{"compound": "gas-phase dissociative ionization e⁻ + V(NHMe)4 → V(NHMe)3 + NHMe⁺ (rearranged) + 2 e⁻", "method": "ωB97M-V//ωB97X-D3(BJ)", "remark": "not checked against measurements", "minimum energy thermochemically required for the reaction at 0 K [eV]": 8.99}
{"compound": "gas-phase dissociative ionization e⁻ + WCl5(NHtBu) → WCl4(NHtBu)⁺ + Cl + 2 e⁻", "method": "PBE0-D3(BJ)//ωB97X-D3(BJ)", "remark": "not checked against measurements", "minimum energy thermochemically required for the reaction at 0 K [eV]": 9.82}
{"compound": "dissociative electron attachment to gas-phase Rh(SiH₃)(CO)₃ forming SiH₃⁻ and Rh(CO)₃", "method": "CCSD(T)//ωB97X-D3(BJ)", "remark": "not checked against measurements", "minimum energy thermochemically required for the reaction at 0 K [eV]": 1.55}
{"compound": "gas-phase loss of neutral pyridine from NbCl₅(py) on electron-impact ionization, giving NbCl₅⁺ and 2 outgoing electrons", "system": "py: pyridine", "method": "ωB97M-V//ωB97X-D3(BJ)", "remark": "not checked against measurements", "minimum energy thermochemically required for the reaction at 0 K [eV]": 11.35}
{"compound": "gas-phase dissociative electron attachment e⁻ + Co(acac)(C2H4) → Co(C2H4)⁻ + acac", "system": "acac: acetylacetonato", "method": "PBE0-D3(BJ)//ωB97X-D3(BJ)", "remark": "not checked against measurements; a ground state's spin is unsure", "minimum energy thermochemically required for the reaction at 0 K [eV]": 4.22}
{"compound": "gas-phase dissociative ionization e⁻ + Fe(C6H6)(C4H6) → Fe(C6H6)⁺ + 1,3-C4H6 + 2 e⁻", "system": "ligand: butadiene", "method": "PBE0-D3(BJ)//ωB97X-D3(BJ)", "remark": "not checked against measurements; a structure keeps a stray imaginary mode", "minimum energy thermochemically required for the reaction at 0 K [eV]": 7.68}
{"compound": "gas-phase dissociative ionization e⁻ + BH(iPr)2 → BH(iPr)⁺ (rearranged) + iPr + 2 e⁻", "method": "ωB97M-V//ωB97X-D3(BJ)", "remark": "not checked against measurements", "minimum energy thermochemically required for the reaction at 0 K [eV]": 10.66}
{"compound": "gas-phase dissociative ionization e⁻ + Pt(CO)3(py) → Pt(CO)2(py)⁺ + CO + 2 e⁻", "system": "py: pyridine", "method": "PBE0-D3(BJ)//ωB97X-D3(BJ)", "remark": "not checked against measurements", "minimum energy thermochemically required for the reaction at 0 K [eV]": 7.81}